First-principles data

Ag (elemental silver), (001) surface, 6.1 Å slab
functional: SevenNet-0 (machine-learned potential)
surface energy σ: 0.85 J m⁻²
measured: Ag (Fm-3m): mean surface energy 1.14 J/m² (crystal-vapor)

HfGeO4 (space group Cmmm), (100) surface, 12.9 Å film
functional: DFT-PBEsol
surface energy σ: 0.95 J m⁻²

YCrO4 (space group I41/a), (001) surface, 11.1 Å film
functional: SevenNet-0 (machine-learned potential)
surface energy σ: 0.47 J m⁻²

Ba2N (dibarium nitride) (space group #166), (11-20) surface, 4.0 Å slab
functional: r²SCAN+D3(BJ)+SOC
remark: doubtful: it includes the strain energy of another functional's geometry
surface energy σ: 0.28 J m⁻²

(001)-oriented Mo2 Ta1 surface (space group #63), 11.2 Å slab
functional: EAM (force field)
surface energy σ: 2.18 J m⁻²

(11-20)-oriented ordered Cs0.5K0.5Br surface (space group #164), 9.4 Å slab
functional: DFT-PBEsol
surface energy σ: 0.18 J m⁻²

(010)-oriented Ge1 N4 Si2 surface (space group #11), 5.9 Å slab
functional: PET-OMAD-S (machine-learned potential)
surface energy σ: 2.47 J m⁻²

β-Sn (space group I41/amd), (100) surface, 14.8 Å film
functional: PET-OMat-S (machine-learned potential)
surface energy σ: 0.37 J m⁻²
measured: Sn (I41/amd): mean surface energy 0.685 J/m² (in Sn vapour, wire stretching)